DFT results

Rb2Au2Se3S (Amm2, orthorhombic) by LDA → formation energy per atom -0.60 eV per atom
NaCuC2 (P4/mmm), +2% biaxial strain in the (110) plane, other dimensions held by PBEsol → min. optical phonon freq. at Γ (imag. as negative) 92.19 cm^-1
thortveitite (Sc2Si2O7) (C2/m, monoclinic), (100) biaxial strain, ε = -1.5% by PBEsol (remark: without LO-TO splitting) → top zone-centre optical mode 1130 cm^-1
Li3ClI2 (Imm2, orthorhombic), (001) in-plane biaxial strain of +1.5%, no out-of-plane cell relaxation by HSE12s → calculated Eg^dir 5.232 eV